Computed values

We ran hybrid DFT (HSE06) on a F interstitial defect neighboring a F interstitial defect in α-quartz silicon(IV) oxide (charge -1, spin 1/2, about C1 symmetry, nucleus: Si with 2 F at 1.66 to 1.70 Å and 4 O at 1.68 to 1.85 Å, 1.85 Å from the atom with the most spin) (remark: this charge is never the stable one; HSE06, which gave the structure, may spread the hole too far; the isotropic part lacks core polarization) and found that its isotropic ²⁹Si hyperfine parameter A_iso is 18.2 MHz and its ²⁹Si dipolar hyperfine coupling T (A∥ = a_iso + 2T) is 0.24 MHz.
We ran hybrid DFT (HSE06) on a substitutional As atom neighboring a substitutional Pt atom in elemental silicon (charge 0, spin 1/2, about Cs symmetry, nucleus: Si with 1 Pt at 2.31 Å and 3 Si at 2.33 to 2.39 Å, 2.31 Å from the atom with the most spin) (remark: rough, as it's sensitive to the k-mesh; the isotropic part lacks core polarization) and found that its isotropic ²⁹Si hyperfine parameter A_iso is 15.5 MHz and its ²⁹Si dipolar hyperfine coupling T (A∥ = a_iso + 2T) is 0.28 MHz.
When O on C's site next to O on C's site in 4H-SiC (P63mc) (4H polytype, charge +1, spin 1/2, on the hexagonal site of C and the hexagonal site of C, about C1 symmetry, nucleus: Si with 3 C at 1.87 to 1.88 Å, with the most spin) is calculated with PBEsol on HSE06 geometries (remark: this charge is never the stable one; the isotropic part lacks core polarization), the isotropic ²⁹Si hyperfine parameter A_iso is -256 MHz and the ²⁹Si dipolar hyperfine coupling T (A∥ = a_iso + 2T) is -41.1 MHz.
When a N monovacancy neighboring a H interstitial defect in beta-trisilicon tetranitride (charge +1, spin 1/2, on the N site with 3 Si at a mean 1.73 Å, about Cs symmetry, nucleus: Si with 3 N at 1.71 to 1.73 Å, with the most spin) is calculated with DD-PBE0 on HSE06 geometries (remark: this charge is never the stable one; the isotropic part lacks core polarization), the isotropic ²⁹Si hyperfine parameter A_iso is -327 MHz and the ²⁹Si dipolar hyperfine coupling T (A∥ = a_iso + 2T) is -25.9 MHz.
We ran r²SCAN on HSE06 geometries on an O-on-N antisite defect neighboring a N monovacancy in sinoite (disilicon dinitride oxide) (charge -1, spin 1/2, about C1 symmetry, nucleus: Si with 1 O at 1.70 Å, 1 N at 1.88 Å and 2 Si at 2.25 to 2.36 Å, with the most spin) (remark: the isotropic part lacks core polarization) and found that its isotropic ²⁹Si hyperfine parameter A_iso is -436 MHz and its ²⁹Si dipolar hyperfine coupling T (A∥ = a_iso + 2T) is -25.6 MHz.
We ran DD-PBE0 on HSE06 geometries on a Cu dopant on a Si site in zinc-blende Si0.5Ge0.5 (an ordered alloy, charge 0, spin 1/2, about Cs symmetry, nucleus: Si with 4 Ge at 2.40 Å, 6.07 Å from the atom with the most spin) (remark: not the lowest state that a search found; not HSE06's ground state; probably depends on the cell's size; a mean over unlike nuclei or directions; sensitive to the k-mesh; the isotropic part lacks core polarization) and found that its isotropic ²⁹Si hyperfine parameter A_iso is -5.39 MHz and its ²⁹Si dipolar hyperfine coupling T (A∥ = a_iso + 2T) is -2.03 MHz.